r2SCAN ΔSCF run on InGaZnO4 with an amorphous structure, O atom (neighbours Ga at 1.86 Å (which has 5 O), Ga at 1.88 Å (5 O), Zn at 1.89 Å (4 O); 2.9 Å from the defect) at an O vacancy holding one H (charge -1; as H on metal; the missing O was bonded to 1 In, 2 Ga and 1 Zn; nearest metals Zn at 1.8 Å, Ga at 2.2 Å, Ga at 2.4 Å, In at 2.5 Å and Ga at 2.9 Å) (remark: not checked against measurements; a learned potential made the glass; it may ionize in a larger cell; metals trap two of the electrons, and in HSE06 such forms are almost never as stable as charge +1; includes a lasting rearrangement of the glass; without the cell's charged background, about 0.2 eV higher per unit of positive charge) finished: ΔBE(O 1s) relative to the O mean in the defect-free film = -0.28 eV